- CsPbBr3 [#63], +1% [100] uniaxial strain: revPBE0 calculated Eg 4.38 eV
- SiTe [Cmc21], started as P21: r2SCAN+rVV10 calculated Eg 0.64 eV; vs measured: SiTe (amorphous): optical gap = 1.24 eV (mobility edge to mobility edge transition, pump-probe reflectivity)
- C4H5IN2O [P-1], at 2 GPa: PBEsol+D3 calculated Eg 3.19 eV
- Mn2Co3Al [#65]: optPBE-vdW calculated Eg 0.00 eV
- Ag2CdSnTe4 [#121], +1% [001] uniaxial strain: HSE06 calculated Eg 0.56 eV
- Cu2ZnSnO4 [#2], P-1 configuration: HSE06 calculated Eg 1.85 eV
- ZrSnS4 [#12]: MS-PBEl calculated Eg 0.34 eV
- NbIr2 [#12]: HISS calculated Eg 0.00 eV
- SrMgAg2In2 [#164], biaxially strained by +1% in the (0001) plane: PBEsol+D3(BJ) calculated Eg 0.00 eV
- AgHS [#39]: HSE06+D3(BJ) calculated Eg 2.65 eV
- WO3 [Pbcn], at 4 GPa: r²SCAN calculated Eg 2.00 eV; vs measured: WO3 (P21/c): band gap = 2.7 eV (n-type)
- LaInS2 [R-3m]: r2SCANh calculated Eg 2.33 eV
- Al4B2N2As3P [#1], at 10 GPa: PBEsol calculated Eg 0.00 eV
- NbGeO4 [#65], biaxially strained by -2% in the (001) plane: BEEF-vdW calculated Eg 0.00 eV
- Ta4NbW5 [#123]: HSE06 calculated Eg 0.00 eV
- GaAl4N5 [I-4], +1% uniaxial strain along [110]: evGW0@r2SCAN calculated Eg 4.79 eV